Computed values

crystal, space group, functional, result
Ti4GeN2, "Cmcm, no. 63", DFT-r2SCAN, "electrons per atom (filled shells, Ti 3d) 2.8; band centre from the Fermi level (filled shells, Ti 3d) -2.62 eV; electrons per atom (filled shells, Ge 4s) 1.4; band centre from the Fermi level (filled shells, Ge 4s) -9.68 eV; electrons per atom (filled shells, Ge 4p) 3.2; band centre from the Fermi level (filled shells, Ge 4p) -3.43 eV"
Mn3SiS2F6, "C2, no. 5", r²SCAN+U shifted to the HSE06 gap, refractive index at 589 nm (at 15° from a) 1.85; refractive index at 589 nm (at 11° from b) 1.87; refractive index at 589 nm (nearly perpendicular to the ab plane) 1.96